First-principles data

Mo$_2$SSe$_2$Te (P3m1) (on the lattice of Hf2SSe2Te) was studied in r2SCAN+rVV10, where its net spin moment equals 0.67 μB/atom.